First-principles data

| crystal | functional | remark | E$_{sub}$ (Mo replacing Ru, solid Mo and Ru as references) [eV] | energy of the impurity at this site relative to the same kind of site 3.9 Å deep (negative means more stable here) [eV] |
|---|---|---|---|---|
| Mo-doped stepped Ru(10$\bar{1}$5) (one dopant atom on the Ru site 0.8 Å below the surface) | BEEF-vdW on rescaled rev-vdW-DF2 geometries | the same calculation in rev-vdW-DF2 missed its lab check on pure metals | -0.32 | 0.03 |